{"compound": "tetragonal Zr3Au intermetallic", "space_group": "P4/mmm", "system": "in the unit cell of Nb3Au", "method": "DFT-r2SCAN", "mean distance to the nearest neighbour [Å]": 2.841, "mean distance from the Zr site to its 14 nearest neighbours [Å]": 3.045}
{"compound": "trigonal cesium thallium iodide CsTl2I3", "space_group": "P-3m1", "system": "in the unit cell of CsK2I3", "method": "DFT-HSE06", "mean distance to the nearest neighbour [Å]": 3.643, "mean distance from the Tl site to its 6 nearest neighbours [Å]": 3.602}
{"compound": "perovskite TaKO3", "system": "uniaxial ε_[110] = +1.5%, ε⊥ = 0", "method": "DFT-r2SCAN", "mean distance to the nearest neighbour [Å]": 2.170, "shortest distance from O to its first shell of neighbours [Å]": 1.998, "longest distance from O to its first shell of neighbours [Å]": 2.013}
{"compound": "TaZnAl", "space_group": "P4/nmm", "system": "on the lattice of TaAuAl", "method": "DFT-r2SCAN", "mean distance to the nearest neighbour [Å]": 2.786, "mean distance from the Zn site to its 10 nearest neighbours [Å]": 2.835}
{"compound": "cubic zinc telluride ZnTe", "space_group": "F-43m", "system": "applied [110]–[001] shear of +1.5%", "method": "DFT-r2SCAN", "mean distance to the nearest neighbour [Å]": 2.641, "shortest distance from Zn to its first shell of neighbours [Å]": 2.641, "longest distance from Zn to its first shell of neighbours [Å]": 2.654}
{"compound": "orthorhombic Zr4CN3", "space_group": "Amm2", "system": "in the unit cell of Nb4CN3", "method": "DFT-r2SCAN", "mean distance to the nearest neighbour [Å]": 2.227, "mean distance from the Zr site to its 6 nearest neighbours [Å]": 2.238}
{"compound": "orthorhombic AlIn2BAs4", "space_group": "Amm2", "system": "in the unit cell of In2AlBP4", "method": "DFT-r2SCAN", "mean distance to the nearest neighbour [Å]": 2.250, "mean distance from the As site to its first shell of neighbours [Å]": 2.268}
{"compound": "monoclinic ordered TaGe0.5Si1.5", "space_group": "Cm", "system": "in the unit cell of W2GeSi3", "method": "DFT-r2SCAN", "mean distance to the nearest neighbour [Å]": 2.613, "mean distance from the Ta site to its 10 nearest neighbours [Å]": 2.642}
{"compound": "tetragonal Al4ZnGa intermetallic", "space_group": "P4/mmm", "system": "in the unit cell of Mg4ZnGa", "method": "DFT-r2SCAN", "mean distance to the nearest neighbour [Å]": 2.929, "mean distance from the Al site to its first shell of neighbours [Å]": 3.069}
{"compound": "trigonal calcium lanthanum selenide CaLa2Se3", "space_group": "P-3m1", "system": "in the unit cell of BaLa2Se3", "method": "DFT-r2SCAN", "mean distance to the nearest neighbour [Å]": 3.087, "mean distance from the Ca site to its 6 nearest neighbours [Å]": 3.103}
{"compound": "orthorhombic CdSeO4", "space_group": "Pmn21", "system": "in the unit cell of MgSeO4", "method": "DFT-r2SCAN", "mean distance to the nearest neighbour [Å]": 1.719, "mean distance from the Cd site to its 6 nearest neighbours [Å]": 2.245}
{"compound": "TaNiSi", "space_group": "P-62m", "system": "on the lattice of ZrNiSi", "method": "DFT-r2SCAN", "mean distance to the nearest neighbour [Å]": 2.504, "mean distance from the Ta site to its 15 nearest neighbours [Å]": 2.959}
{"compound": "1T-PtS2", "system": "applied [1-100]–[0001] shear of +1.5%", "method": "HSE06+D3", "mean distance to the nearest neighbour [Å]": 2.370, "shortest distance from S to its first shell of neighbours [Å]": 2.370, "longest distance from S to its first shell of neighbours [Å]": 2.372}
{"compound": "cubic NbCu5 intermetallic", "space_group": "F-43m", "system": "in the unit cell of ZrCu5", "method": "DFT-r2SCAN", "mean distance to the nearest neighbour [Å]": 2.548, "mean distance from the Nb site to its 16 nearest neighbours [Å]": 2.861}
{"compound": "rhombohedral cesium osmium fluoride CsOsF6", "space_group": "R-3m", "system": "in the unit cell of FrOsF6", "method": "DFT-HSE06", "mean distance to the nearest neighbour [Å]": 2.055}
{"compound": "tetragonal potassium magnesium arsenide KMg4As3", "space_group": "P4/mmm", "system": "in the unit cell of KMg4Sb3", "method": "DFT-PBEsol", "mean distance to the nearest neighbour [Å]": 2.881, "mean distance from the As site to its first shell of neighbours [Å]": 2.774}